DFT results

compound	symmetry	system	theory	remark	result
hexagonal La2O3	P-3m1	+2.25% biaxial strain in the (0001) plane, other dimensions held	PBE+D3(BJ)	-	energy relative to the unstrained cell 16.27 meV/atom; mean in-plane stress, positive in tension 6.616 GPa
YScAlN3	No. 12	-	DFT (r2SCAN)	-	electron effective mass 0.33 m_e
Mg4Cd3O7	No. 166	cell parameters taken from Mg4Zn3O7	DFT-PBE	-	electron effective mass 0.30 m_e
Fe5Pd3Pt2	No. 166	-	DFT-PBE	-	magnetic moment 1.71 μB/atom
NbMoS3Se	-	sheet, +1.5% uniaxial strain along a shortest lattice vector, other dimensions held	rev-vdW-DF2	doubtful	work function 6.19 eV
Hf3ZrCN3	R3m	-	DFT (LDA)	-	formation energy -2.10 eV/atom
ZrPtGe	F-43m	-	PET-OMat-S (machine-learned potential)	-	longitudinal speed of sound in a polycrystal 4.671 km/s; transverse speed of sound in a polycrystal 2.392 km/s; elastic Debye temperature 294.4 K
Ge3Hf3N8	Imm2	-	PET-MAD-S 1.6 (machine-learned potential)	-	volume 11.8 Å³/atom
stannite copper zinc tin selenide	-	+1.5% (001) biaxial strain	MACE-MPA-0 (machine-learned potential)	-	energy relative to the unstrained cell 1.958 meV/atom; mean in-plane stress, positive in tension 0.866 GPa
HfTi2Mo3N6	No. 156	+1.6% (0001) biaxial strain	PET-OMAD-S (machine-learned potential)	-	energy relative to the unstrained cell 7.151 meV/atom; mean in-plane stress, positive in tension 6.907 GPa
RuIrO4	P-421m	-3% biaxial strain in the (110) plane	DFT-PBEsol	-	volume 10.0 Å³/atom
NaAuO	No. 67	-	DFT-PBEsol	-	bulk modulus 47 GPa
WS2	P63/mmc	-	GFN1-xTB (tight binding)	-	lowest optical phonon at the zone centre (negative if imaginary) 23.71 cm⁻¹
CuAu-ordered Ga2PAs	-	-1% (001) biaxial strain	DFT-PBE	-	lowest optical phonon at the zone centre (negative if imaginary) 84.29 cm⁻¹
dipotassium hexachlorotungstate	No. 225	-	SevenNet-l3i5 (machine-learned potential)	-	volume 28.4 Å³/atom
InI	-	sheet, +1.6% biaxial strain in its plane	HSEsol	-	electron affinity 2.65 eV